First-principles data

tetragonal FeAlPb (space group I4mm, #107) by r2SCAN (remark: doubtful: two programs disagree under PBEsol) → net moment 0.81 μB per atom
cubic BaSrZrTiO6 (space group F-43m, #216) by GLLB-SC (remark: doubtful) → hole mass (harmonic mean over directions) 1.417 m_e
Al3NO7 (space group R3m) by r2SCAN → density 3.051 g/cm³, mean distance to the nearest neighbour 1.594 Å, lattice constant a 7.557 Å, lattice constant c 6.832 Å, mean distance from the N site to its 4 nearest neighbours 1.551 Å
n = 3 Ruddlesden-Popper Ba4Pb3O10 by PBEsol → volume 16.4 Å³ per atom